Calculated properties

[r²SCAN on r²SCAN+rVV10 geometries] clean α-Al2O3(0001), surface Al atom (bonded to 3 O, and to Cl of the adsorbate; 0.4 Å above the adsorbate-free surface's top heavy atom; one of 2 alike) beside intact adsorbed AlMeCl2, adsorbed at a surface density of 0.73 × 10¹⁴ per cm²: ground-state Bader charge of Al = 2.46 e, final-state Bader charge of Al, including the core-hole charge = 2.88 e